Within B2GP-PLYP-D3(BJ)//ωB97X-D3(BJ), gaseous MgCp(iPr) (name: (cyclopentadienyl)(isopropyl)magnesium) (remark: not checked against measurements; the ion is at best metastable) is found to have an EA (adiabatic) of -0.06 eV and a vertical electron detachment energy of the anion of 0.39 eV.
Within rev-vdW-DF2//r²SCAN+rVV10, the reaction O-H* + BCl3 → O-BCl2* + HCl (first ligand exchange) on chlorinated α-Al2O3(0001), 5.1 Cl (terminal) and 5.1 OH (bridging) per square nanometre (simulation cell of area 1.37 nm²) (remark: not checked against measurements) is found to have a reactant Ead (negative for exothermic adsorption) of -0.21 eV and a reaction energy from separated reactants to separated products at the most favorable site found of 0.90 eV.